Calculated properties

Compound; System; Functional; Remark; Theoretical mean energy of the in-gap dopant band (VBM = 0) [eV]; Theoretical E_bottom(in-gap impurity band) − EV [eV]; Theoretical upper edge of the in-gap impurity band relative to the VBM [eV]; Proportion of in-gap impurity band states occupied by electrons [%]; C contribution to the impurity band in the band gap [%]; Degree of localisation of the in-gap impurity band on the atoms neighbouring C [%]
Ga-site-doped GaAs (F-43m) with 8.1×10²⁰ C atoms per cm³ (3.7% of that sublattice); neutral dopants in a periodic supercell, undoped r2SCAN lattice parameters, without SOC; DFT-r2SCAN; not checked against measurements; 0.82; 0.00; 1.24; 50; 19; 32